Computed values

When MgCoMn2B (P4/mmm) is calculated with BEEF-vdW, the mean density of states in a window of roughly ±0.2 eV centred on EF is 0.549 states/eV per atom, the spin polarization near the Fermi level is -71.79 % and the maximum atom-resolved spin moment is 2.750 μ_B.
When C8H14O6Te2 (P-1) is calculated with r²SCAN+D3(BJ), the E_form is -0.45 eV atom⁻¹.
We ran DFT-PBEsol on Zr2OsSi2 (C2/m) (constrained to the Zr2FeSi2 lattice) and found that its Debye temperature from elastic constants is 471.3 K.
When LaYbH2O4 (Pm) (-2.4% biaxial strain in the (100) plane, other dimensions held) is calculated with DFT-r2SCAN, the strong optical absorption onset E_onset at 10 μm⁻¹ is 5.511 eV, the reflectance (589 nm) is 10.42 %, the n(589 nm) is 1.954, the imaginary part of the refractive index at 589 nm is 0.000, the n(193 nm) is 2.545 and the imaginary part of the refractive index at 193 nm is 0.507.
We ran MACE-MPA-0 (machine-learned potential) on MoIr2 (P6/mmm) and found that its E_form is -0.08 eV atom⁻¹.
We ran DFT-r2SCAN on Li2Ta2SeS3 (P3m1) (remark: without LO-TO splitting) and found that its highest phonon wavenumber at q = 0 (without LO–TO splitting) is 457 1/cm.
When CaAuMg3 (I4mm) is calculated with LAK, the mean density of states in a window of roughly ±0.2 eV centred on EF is 0.526 states/eV per atom.
When LiNbFeSn (F-43m) (under biaxial strain of +0.5% in the (001) plane) is calculated with WC, the theoretical bandgap is 0.59 eV.
We ran MS2 on Pb2HFBr2 (P-4m2) and found that its harmonic mean of the directional hole effective masses is 0.531 m_0.
When Ti2NbCu3 (Amm2) is calculated with PET-OMat-S (machine-learned potential), the V/N is 14.9 A^3/atom.
When InN (R3m) is calculated with mBJ, the CBM effective mass is 0.08 m_0. When InN (phase not stated) is measured, the electron mass is 0.07 m_e (Γ conduction band minimum).
When Sr5Bi2OS (P4/mmm) is calculated with DFT-r2SCAN, the single-crystal elastic constant C13 is 21.94 GPa, the single-crystal elastic constant C33 is 85.54 GPa, the single-crystal elastic constant C44 is 25.39 GPa, the polycrystalline Poisson's ratio ν (Hill average) is 0.222, the vL (polycrystal) is 3.917 km/s and the S-wave velocity of the polycrystalline material is 2.341 km/s.